Simulation summary

PdTeSe in P3m1, Cl_Se center, 1 in 9 by rSCAN => density of states within about 0.4 eV of the Fermi energy 0.407 states/eV per atom
WMoGe2Si2 in Amm2, Hf_W center, 16.7% Hf by PBE => density of states within about 0.4 eV of the Fermi energy 0.261 states/eV per atom
hexagonal HfB2, H_i[0] center, 24-atom cell by MS2 => density of states within about 0.4 eV of the Fermi energy 0.123 states/eV per atom
RuRhAl2 in P4/mmm, Au_Rh center, 25% Au by r2SCAN => density of states within about 0.4 eV of the Fermi energy 0.196 states/eV per atom
Pt6Ge2Si in P-6 by r2SCAN => density of states within about 0.4 eV of the Fermi energy 0.198 states/eV per atom
TlGaSeTe, ultrathin sheet by PBEsol => density of states within about 0.4 eV of the Fermi energy 0.116 states/eV per atom
Pb2CGe in P-4m2, P_Ge center, 25% P by rSCAN => density of states within about 0.4 eV of the Fermi energy 0.262 states/eV per atom
GaAl3 in Cmmm, Hg substituting for Al (next to 8 Al and 4 Ga), 1 in 24 by optB88-vdW => density of states within about 0.4 eV of the Fermi energy 0.393 states/eV per atom
Zr3C2 in R-3c, N_C center, 25% N by PBEsol => density of states within about 0.4 eV of the Fermi energy 0.622 states/eV per atom
AgAuCu2In8 in P422 by r2SCAN+rVV10 => density of states within about 0.4 eV of the Fermi energy 0.334 states/eV per atom
WAl5 in P6322 by LDA => density of states within about 0.4 eV of the Fermi energy 0.184 states/eV per atom
SnTiSe4, In_Sn center in a sheet, 25% In by PBEsol => density of states within about 0.4 eV of the Fermi energy 0.334 states/eV per atom
W3MoGeSi7 in Cm by rev-vdW-DF2 => density of states within about 0.4 eV of the Fermi energy 0.142 states/eV per atom
MoN in P63/mmc, O substituting for N, 1 in 16 by PW91 => density of states within about 0.4 eV of the Fermi energy 0.458 states/eV per atom
PdCo3Ni3AgIn4 in Pm by r2SCAN => density of states within about 0.4 eV of the Fermi energy 0.631 states/eV per atom, spin polarization P close to the Fermi level -32.50 %, largest local spin magnetic moment μ_spin 1.984 Bohr magnetons
HfZrMo4 in F-43m, Mo_Hf[0] center, 24-atom cell by PBE => density of states within about 0.4 eV of the Fermi energy 0.690 states/eV per atom
WC-type NbN in P-6m2, V_N[0] center, 36-atom cell by PBE => density of states within about 0.4 eV of the Fermi energy 0.235 states/eV per atom
PdTa2S4Se2, ultrathin sheet by PBE => density of states within about 0.4 eV of the Fermi energy 0.171 states/eV per atom
Si2CGe in R3m, C_Ge[0] center, 28-atom cell by PBE+D3 => density of states within about 0.4 eV of the Fermi energy 0.218 states/eV per atom
PtAgCuIn in Pmmm, Zn_Pt center, 12.5% Zn by r2SCAN => density of states within about 0.4 eV of the Fermi energy 0.327 states/eV per atom
LaAgAl3 in I4mm by PBE => density of states within about 0.4 eV of the Fermi energy 0.317 states/eV per atom
Nb2AsP in Imm2 by LDA => density of states within about 0.4 eV of the Fermi energy 0.291 states/eV per atom
CrSi2-type HfSn2, Ti_Hf center, 11.1% Ti by PBEsol => density of states within about 0.4 eV of the Fermi energy 0.419 states/eV per atom
Hf2Ti3N5 in I4/mmm, O substituting for N (next to 6 Ti), 10% O by RPBE+U => density of states within about 0.4 eV of the Fermi energy 0.376 states/eV per atom
Pt3TeSSe4 in Cm by PBEsol (remark: doubtful) => density of states within about 0.4 eV of the Fermi energy 0.276 states/eV per atom
Nb2CAs MAX phase in P63/mmc, As_i[0] center, 32-atom cell by LAK => density of states within about 0.4 eV of the Fermi energy 0.371 states/eV per atom
TiTa2NbC4 in P-1 by PW91 => density of states within about 0.4 eV of the Fermi energy 0.329 states/eV per atom
Y2PBr2Cl in P4/mmm by PBE (remark: doubtful) => density of states within about 0.4 eV of the Fermi energy 0.234 states/eV per atom
TaSi4C5 in P3m1, P substituting for Si (site 1 of 4), 1 in 16 by r2SCAN (remark: doubtful: the average over energy may be far from the value at the Fermi level itself, and can even change the other way) => density of states within about 0.4 eV of the Fermi energy 0.169 states/eV per atom
NbV3O8 in P2/m by PBE => density of states within about 0.4 eV of the Fermi energy 0.478 states/eV per atom, spin polarization P close to the Fermi level 92.22 %, largest local spin magnetic moment μ_spin 1.489 Bohr magnetons
VTaC2 in R-3m, Nb_Ta center, 1 in 7 by LDA => density of states within about 0.4 eV of the Fermi energy 0.413 states/eV per atom
NiAl2 in I4/mmm, C_i[0] center, 27-atom cell by PBEsol => density of states within about 0.4 eV of the Fermi energy 0.334 states/eV per atom